Simulation summary

Sr5Nb4O15 [P-3c1], (01-11)-oriented surface, SrO2 (out of SrO3) termination above SrO, O (out of SrO3) and O and, on the other side, SrO2 (out of SrO3) termination above O (out of SrO3) and O; r2SCAN; average surface energy of the two slab faces 1.08 J/m^2; occupied surface-state energy referenced to the valence band top 0.22 eV; mean tensile surface stress averaged over in-plane directions 0.4 N/m
La6NiGa2 [P-62m], (11-20)-oriented surface, La termination above 2 La and, on the other side, 2 La termination above NiGa2; r2SCAN; average surface energy of the two slab faces 0.80 J/m^2; mean tensile surface stress averaged over in-plane directions 0.9 N/m
YAl7N8 [Cm], (021)-oriented surface, Al4N3 termination above N and, on the other side, YAl3N4 termination above N; r2SCAN; average surface energy of the two slab faces 1.73 J/m^2; occupied surface-state energy referenced to the valence band top 0.72 eV; E_CBM − E_SS (lowest unoccupied surface state) 1.13 eV; mean tensile surface stress averaged over in-plane directions -0.3 N/m
Sc2Cu2Zn3 [C2/m], (001)-oriented surface, Sc termination above Cu and, on the other side, Zn termination above Zn; r2SCAN; average surface energy of the two slab faces 1.50 J/m^2; mean tensile surface stress averaged over in-plane directions 1.2 N/m
TmNi4In [F-43m], (111)-oriented surface, In termination above Ni and, on the other side, 3 Ni termination above Tm; r2SCAN; average surface energy of the two slab faces 1.82 J/m^2; mean tensile surface stress averaged over in-plane directions 1.2 N/m
Y2Ni2In [P4/mbm], (110)-oriented surface, Y termination above 2 In and, on the other side, Ni termination above Y2Ni2; r2SCAN; average surface energy of the two slab faces 1.37 J/m^2; mean tensile surface stress averaged over in-plane directions 0.8 N/m
Ba2TiVO6 [I4/mmm], (110)-oriented surface, Ba2O2 termination above TiVO4 and, on the other side, TiVO4 termination above Ba2O2; r2SCAN+U; average surface energy of the two slab faces 1.00 J/m^2; occupied surface-state energy referenced to the valence band top 0.49 eV; mean tensile surface stress averaged over in-plane directions -0.1 N/m
Ag2MgO4 [I41/a], (211)-oriented surface, O termination above MgO and, on the other side, half a layer of O termination above Ag; r2SCAN; average surface energy of the two slab faces 0.95 J/m^2; mean tensile surface stress averaged over in-plane directions 0.1 N/m
NdPt5 [P6/mmm], (10-11) surface, ending in Pt over Pt and NdPt2 and, on the other side, ending in Pt over NdPt2; r2SCAN; average surface energy of the two slab faces 1.87 J/m^2; mean tensile surface stress averaged over in-plane directions 1.8 N/m
Ti3W [Fm-3m], (100) surface, ending in 2 Ti over TiW and, on the other side, ending in TiW over 2 Ti; r2SCAN; average surface energy of the two slab faces 2.11 J/m^2; mean tensile surface stress averaged over in-plane directions 2.1 N/m
LaAl [Cmcm], (110)-oriented surface, half a layer of La termination above La and, on the other side, half a layer of La termination above Al; r2SCAN; average surface energy of the two slab faces 1.15 J/m^2; mean tensile surface stress averaged over in-plane directions 0.9 N/m
La5Si3O [I4/mcm], (101)-oriented surface, La termination above SiO and, on the other side, Si termination above La; r2SCAN; average surface energy of the two slab faces 0.93 J/m^2; mean tensile surface stress averaged over in-plane directions 0.7 N/m
RbH2I3O9 [P1], (001) surface, ending in IO (out of IO2) over H (out of HI) and O and, on the other side, ending in I (out of HI) over O (out of IO2) and O; r2SCAN; average surface energy of the two slab faces 0.33 J/m^2; E_CBM − E_SS (lowest unoccupied surface state) 0.59 eV; mean tensile surface stress averaged over in-plane directions -0.1 N/m
MgCu2-type terbium dialuminide, (111)-oriented surface, half a layer of Tb termination above Al and, on the other side, half a layer of Tb termination above 3 Al; r2SCAN; average surface energy of the two slab faces 1.46 J/m^2; mean tensile surface stress averaged over in-plane directions 1.8 N/m
TaMn2B4 [Immm], (011)-oriented surface, Mn termination above B and, on the other side, Ta termination above Mn; r2SCAN; average surface energy of the two slab faces 3.36 J/m^2; mean tensile surface stress averaged over in-plane directions 1.0 N/m
MgTaCoIr [F-43m], (111) surface, ending in half a plane of Co over Ta and, on the other side, ending in half a plane of Co over Mg; r2SCAN; average surface energy of the two slab faces 2.45 J/m^2; mean tensile surface stress averaged over in-plane directions 2.0 N/m
Sr2MnWO6 [P21/c], (001)-oriented surface, O termination above 2 Sr and, on the other side, 2 O termination above MnW; r2SCAN+U; average surface energy of the two slab faces 1.22 J/m^2; occupied surface-state energy referenced to the valence band top 0.45 eV; mean tensile surface stress averaged over in-plane directions 1.3 N/m
BaPtAsO6 [P312], (10-10)-oriented surface, BaO2 termination above Pt and, on the other side, As termination above 2 O; r2SCAN; average surface energy of the two slab faces 0.92 J/m^2; mean tensile surface stress averaged over in-plane directions -0.6 N/m
MgMnV(PO4)2F2 [P-1], (001)-oriented surface, O termination above V and, on the other side, O termination above PF, O and O; r2SCAN; average surface energy of the two slab faces 1.14 J/m^2; mean tensile surface stress averaged over in-plane directions -1.3 N/m
Nb2AuSn [I4/mmm], (001)-oriented surface, AuSn termination above 2 Nb and, on the other side, 2 Nb termination above AuSn; r2SCAN; average surface energy of the two slab faces 2.08 J/m^2; mean tensile surface stress averaged over in-plane directions 3.0 N/m
SrCa2Zn4 [Immm], (101)-oriented surface, Sr termination above Ca and, on the other side, Ca termination above Zn; r2SCAN; average surface energy of the two slab faces 0.73 J/m^2; mean tensile surface stress averaged over in-plane directions 0.5 N/m
CaPt2Si2 [P4/nmm], (001)-oriented surface, Ca termination above Pt and, on the other side, Si termination above 2 Pt; r2SCAN; average surface energy of the two slab faces 1.32 J/m^2; mean tensile surface stress averaged over in-plane directions -0.5 N/m
polydymite (trinickel tetrasulfide), (100)-oriented surface, Ni termination above Ni2S4 and, on the other side, Ni2S4 termination above Ni; r2SCAN; average surface energy of the two slab faces 0.64 J/m^2; mean tensile surface stress averaged over in-plane directions 0.7 N/m
CaNi2Si [P63/mmc], (10-10) surface, ending in half a plane of CaNi2 over CaNi2 and, on the other side, ending in half a plane of CaNi2 over 2 Si; r2SCAN; average surface energy of the two slab faces 1.77 J/m^2; mean tensile surface stress averaged over in-plane directions 0.8 N/m
Hf6PtAl2 [P-62m], (11-20)-oriented surface, 2 Hf termination above Hf and, on the other side, Hf termination above PtAl2; r2SCAN; average surface energy of the two slab faces 2.12 J/m^2; mean tensile surface stress averaged over in-plane directions 2.2 N/m
C1b MnNiSb, (100)-oriented surface, Ni termination above MnSb and, on the other side, MnSb termination above Ni; r2SCAN; average surface energy of the two slab faces 1.47 J/m^2; mean tensile surface stress averaged over in-plane directions 0.7 N/m
B2 IrAl, (111)-oriented surface, Ir termination above Al and, on the other side, Al termination above Ir; r2SCAN; average surface energy of the two slab faces 2.52 J/m^2; mean tensile surface stress averaged over in-plane directions 3.0 N/m
MgPd3Al2 [P4/mmm], (001)-oriented surface, Pd termination above Al and, on the other side, Mg termination above Pd; r2SCAN; average surface energy of the two slab faces 1.54 J/m^2; mean tensile surface stress averaged over in-plane directions 1.2 N/m
CaNiH3BP2O10 [C2/c], (11-1)-oriented surface, O (out of HO) termination above O and, on the other side, O termination above H (out of HO) and BO2; r2SCAN+U; average surface energy of the two slab faces 0.60 J/m^2; occupied surface-state energy referenced to the valence band top 0.17 eV; E_CBM − E_SS (lowest unoccupied surface state) 1.50 eV; mean tensile surface stress averaged over in-plane directions 0.6 N/m
Fe6AlSi [P4/mmm], (100)-oriented surface, 4 Fe termination above Fe2AlSi and, on the other side, Fe2AlSi termination above 4 Fe; r2SCAN; average surface energy of the two slab faces 2.36 J/m^2; mean tensile surface stress averaged over in-plane directions 2.7 N/m
HfTi2Pt4Sb4 [I-42m], (101)-oriented surface, Sb termination above Pt and, on the other side, Pt termination above Sb; r2SCAN; average surface energy of the two slab faces 1.40 J/m^2; mean tensile surface stress averaged over in-plane directions 1.2 N/m
half-Heusler MgCuSn, (100)-oriented surface, Cu termination above MgSn and, on the other side, MgSn termination above Cu; r2SCAN; average surface energy of the two slab faces 1.15 J/m^2; mean tensile surface stress averaged over in-plane directions 0.2 N/m